CdO6Zn5 in Cm, monoclinic, -4.5% biaxial strain in the (010) plane
functional: DFT-PBE
remark: doubtful
elastic strain energy: 25.18 meV atom⁻¹

Al2CoNi2Ti in P3m1, trigonal, +1% biaxial strain in the (0001) plane
functional: MACE-MPA-0 (machine-learned potential)
elastic strain energy: 2.547 meV atom⁻¹
mean in-plane stress (negative in compression): 3.237 GPa

CoMnO6Sn2 in R3, rhombohedral, +3% biaxial strain in the (0001) plane, other dimensions held
functional: rigid-ion Morse (force field)
remark: not the ground state
elastic strain energy: 23.68 meV atom⁻¹
mean in-plane stress (negative in compression): 10.25 GPa

ordered MoS1.75Se0.25 in Cm, monoclinic, -0.8% biaxial strain in the (100) plane
functional: r²SCAN+D3(BJ)
elastic strain energy: 2.272 meV atom⁻¹
mean in-plane stress (negative in compression): -2.323 GPa

CdGeP2 chalcopyrite, +1.5% uniaxial strain along [100]
functional: PET-MAD-S 1.6+D3(BJ) (machine-learned potential)
elastic strain energy: 0.977 meV atom⁻¹
uniaxial stress (tension positive): 0.985 GPa

SZn in P3m1, trigonal, -1% biaxial strain in the (0001) plane
functional: DFT-PBEsol
elastic strain energy: 2.153 meV atom⁻¹
mean in-plane stress (negative in compression): -1.650 GPa

wurtzite AlSb, -1.5% biaxial strain in the (10-10) plane
functional: PET-MAD-S 1.6+D3(BJ) (machine-learned potential)
elastic strain energy: 4.247 meV atom⁻¹
mean in-plane stress (negative in compression): -1.612 GPa

HgMgTe3Zn in P3m1, trigonal, -4.5% biaxial strain in the (0001) plane, other dimensions held
functional: MACE-MPA-0 (machine-learned potential)
elastic strain energy: 43.54 meV atom⁻¹
mean in-plane stress (negative in compression): -5.091 GPa

BiGe2S5Sb in Cm, monoclinic, -1% uniaxial strain along [001]
functional: DFT (r2SCAN)
elastic strain energy: 0.503 meV atom⁻¹
uniaxial stress (tension positive): -0.574 GPa

ordered Zn0.25Cd0.75S in Cm, monoclinic, +3% uniaxial strain along [001], other dimensions held
functional: PET-OMat-S (machine-learned potential)
elastic strain energy: 5.595 meV atom⁻¹
uniaxial stress (tension positive): 2.401 GPa

ordered GaTe0.5Se0.5 in P-3m1, trigonal, +1.5% uniaxial strain along [1-100], other dimensions held
functional: MACE-MPA-0+D3(BJ) (machine-learned potential)
elastic strain energy: 1.333 meV atom⁻¹
uniaxial stress (tension positive): 1.037 GPa

wurtzite CdS, +1% biaxial strain in the (10-10) plane
functional: vdW-DF-cx
elastic strain energy: 1.117 meV atom⁻¹
mean in-plane stress (negative in compression): 0.728 GPa

ordered PbS0.6Te0.4 in I4/mmm, tetragonal, +1.5% biaxial strain in the (110) plane
functional: PET-MAD-S 1.6 (machine-learned potential)
elastic strain energy: 4.883 meV atom⁻¹
mean in-plane stress (negative in compression): 1.660 GPa

ordered Sn0.5Ge0.5O2 in Pmn2_1, orthorhombic, -2% biaxial strain in the (010) plane
functional: SevenNet-0+D3(BJ) (machine-learned potential)
elastic strain energy: 7.339 meV atom⁻¹
mean in-plane stress (negative in compression): -5.324 GPa

BaO3Ti in Amm2, orthorhombic, +1% biaxial strain in the (001) plane
functional: rigid-ion Morse (force field)
remark: doubtful
elastic strain energy: 2.717 meV atom⁻¹
mean in-plane stress (negative in compression): 3.343 GPa

MoSe4Sn, freestanding sheet, +2.4% uniaxial strain in its plane, at right angles to a shortest lattice vector, other dimensions held
functional: PET-OMat-S (machine-learned potential)
elastic strain energy: 3.842 meV atom⁻¹
uniaxial stress (tension positive): 1.294 N/m

In6Se7 in P2_1/m, monoclinic, -2% uniaxial strain along [100]
functional: PET-OMAD-S (machine-learned potential)
elastic strain energy: 1.422 meV atom⁻¹
uniaxial stress (tension positive): -0.931 GPa

HgS in P6_3mc, hexagonal, +2.25% shear strain between [11-20] and [1-100]
functional: Stillinger-Weber (force field)
elastic strain energy: 0.966 meV atom⁻¹
shear stress component: 0.545 GPa

wurtzite AsB, -2.4% biaxial strain in the (0001) plane
functional: DFT-PBEsol
elastic strain energy: 20.19 meV atom⁻¹
mean in-plane stress (negative in compression): -10.31 GPa

O2Ti in Fd-3m, cubic, +2.4% biaxial strain in the (001) plane, other dimensions held
functional: PBE+U
elastic strain energy: 15.39 meV atom⁻¹
mean in-plane stress (negative in compression): 3.822 GPa

Ba3O9SnTi2 in Amm2, orthorhombic, +0.8% uniaxial strain along [001]
functional: SevenNet-l3i5 (machine-learned potential)
elastic strain energy: 0.485 meV atom⁻¹
uniaxial stress (tension positive): 1.420 GPa

Ga2InO6Sc in R3, rhombohedral, -0.75% biaxial strain in the (0001) plane
functional: MACE-MPA-0 (machine-learned potential)
elastic strain energy: 1.409 meV atom⁻¹
mean in-plane stress (negative in compression): -2.695 GPa

WSnS4 in Imma, -0.5% uniaxial strain along [010]
functional: PET-OMat-S (machine-learned potential)
elastic strain energy: 0.074 meV atom⁻¹
uniaxial stress (tension positive): -0.194 GPa

CoNiSb6 in C2/m, monoclinic, +2% biaxial strain in the (001) plane
functional: PET-OMat-S (machine-learned potential)
elastic strain energy: 8.583 meV atom⁻¹
mean in-plane stress (negative in compression): 2.766 GPa